Simulation summary

At the HSE level, the (100) surface of Gd2S3-type scandium oxide (5.6-Å-thick slab) shows a computed direct band gap of 5.271 eV. As measured, bulk Sc2O3 (cubic, Ia-3) has a band gap of 6.0 eV. At the HSE06+D3 level, a two-dimensional crystal of monoclinic ordered Hf0.6Zr0.2Ti0.2Se2 in Cm, No. 8 (layer count 1) shows a computed direct band gap of 0.967 eV. At the HSE06+D3(BJ) level, a two-dimensional crystal of triclinic BaV2F12 in P1, No. 1 (layer count 1) shows a computed direct band gap of 4.989 eV. At the HSE level, the (11-20) surface of trigonal MgBe2P2 in P-3m1, No. 164 (12.7-Å-thick slab) shows a computed direct band gap of 1.676 eV.